crystal  case  theory  remark  result
Pca21-phase Hf0.5Zr0.5O2 doped with 6.25% La and 6.25% Ga (cation-site basis) and containing 3.12% compensating O vacancies (O-site basis)  cell and ions relaxed to zero stress, single Hf14Zr14La2Ga2O62 SQS cell, single-domain state, 1 along the long axis, 3 along P measured from the fluorite phase  r2SCAN+rVV10  not checked against measurements  elastic constant C11 337 GPa; elastic constant C22 338 GPa; elastic constant C33 352 GPa; elastic constant C23 121 GPa; elastic constant C13 112 GPa; elastic constant C12 134 GPa
polar orthorhombic (Pca21) Hf0.5Zr0.5O2 with Er on 6.25% of the cation sites and compensating vacancies on 1.56% of the O sites  stress-free, one quasi-random Hf15Zr15Er2O63 cell, single domain, axis 1 the long one and 3 along the polarization as counted from fluorite  DFT (r2SCAN)  not checked against measurements  elastic constant C11 356 GPa; elastic constant C22 385 GPa; elastic constant C33 384 GPa; elastic constant C23 127 GPa; elastic constant C13 109 GPa; elastic constant C12 141 GPa
polar orthorhombic (Pca21) ZrO2 with Lu on 6.25% of the cation sites and compensating vacancies on 1.56% of the O sites  (001) thin film under -2% epitaxial strain, equal biaxial, one Zr30Lu2O63 SQS supercell, single-domain, Cartesian 1 along the longest lattice vector of the polar cell, 3 along +P with fluorite as the zero of polarization  DFT (r2SCAN)  not checked against measurements  elastic constant C11 413 GPa; elastic constant C22 386 GPa; elastic constant C33 408 GPa; elastic constant C23 147 GPa; elastic constant C13 132 GPa; elastic constant C12 189 GPa
AlN (wurtzite), In content 8.33% of all cation sites, adjacent basal planes filled in turn by In  fully relaxed Al44In4N48 supercell, single-domain  r2SCAN+rVV10  not checked against measurements  elastic constant C11 383 GPa; elastic constant C12 136 GPa; elastic constant C13 107 GPa; elastic constant C33 375 GPa; elastic constant C44 111 GPa
wurtzite Al0.75Sc0.25N co-doped with Ca (2.08% of cation sites) and Zr (2.08% of cation sites)  stress-free, Al34Sc12ZrCaN48 SQS supercell, one configuration, monodomain  DFT (r2SCAN)  not checked against measurements  elastic constant C11 315 GPa; elastic constant C12 143 GPa; elastic constant C13 126 GPa; elastic constant C33 243 GPa; elastic constant C44 100 GPa
wurtzite-type GaN with ytterbium substituted on 8.33% of the cation sites  stress-free, Ga44Yb4N48 SQS supercell, one configuration, monodomain  DFT (LDA)  not checked against measurements  elastic constant C11 330 GPa; elastic constant C12 139 GPa; elastic constant C13 113 GPa; elastic constant C33 341 GPa; elastic constant C44 87 GPa
wurtzite-type GaN with erbium substituted on 16.7% of the cation sites  stress-free, Ga40Er8N48 SQS supercell, one configuration, monodomain  hybrid DFT (HSE06)  not checked against measurements  elastic constant C11 297 GPa; elastic constant C12 131 GPa; elastic constant C13 112 GPa; elastic constant C33 288 GPa; elastic constant C44 81 GPa
wurtzite Al0.75Sc0.25N co-doped with Ca (4.17% of cation sites) and Hf (4.17% of cation sites)  stress-free, Al32Sc12Hf2Ca2N48 SQS supercell, one configuration, monodomain  hybrid DFT (HSE06)  not checked against measurements  elastic constant C11 302 GPa; elastic constant C12 146 GPa; elastic constant C13 129 GPa; elastic constant C33 225 GPa; elastic constant C44 99 GPa